Computed values

Formula  Method  Remark  Electron Schottky barrier [eV]  Hole Schottky barrier [eV]
film of FeNi3(111) on LaSeF(0001)  r2SCAN+rVV10 with HSE06 band edges  this method failed a lab check: a barrier's change between two metals on one substrate  0.0596  2.39
film of Pb(110) on Sb2Se3(100)  r2SCAN+rVV10 with HSE06 band edges  this method failed a lab check: a barrier's change between two metals on one substrate  0.143  1.20
Pa-3 CoS2(100) on I41/amd In2S3(001)  r2SCAN+rVV10 with HSE06 band edges  this method failed a lab check: a barrier's change between two metals on one substrate  0.210  1.72
Im-3m Nb(110) on Fd-3m C(110)  r2SCAN+rVV10 with HSE06 band edges  this method failed a lab check: a barrier's change between two metals on one substrate  4.36  0.945